Calculated properties

Within r2SCAN, static, by perturbation theory, LiO4Rb2V (space group #9) is found to have a static powder SHG coefficient of 2.50 pm/V and a static-limit second-order nonlinear coefficient d for identical polarisations at the optimum orientation of 3.80 pm/V.
Within DFT-PBEsol, Ba4Mo5O15 (space group P4/m) (wavelength: 555, thickness: 200) is found to have a smallest principal plasma frequency ħω_p of 4.14 eV and a median-to-maximum ratio of the plasma frequencies along the three principal axes of 0.78.